| Formula | Theory | Remark | Shortest bond from adsorbate Ir to surface Ir [Å] | Shortest bond from adsorbate C to surface Ir [Å] | Ir-C bond length within the adsorbate [Å] | Longest C-C bond length within the adsorbate [Å] |
|---|---|---|---|---|---|---|
| Ir(cyclo[CCHCHCHCH]) adsorbed on Ir(100) | rev-vdW-DF2 | an adsorbate's ring lies on the surface, and has nearly left its metal | 2.48 | 2.14 | 1.95 | 1.50 |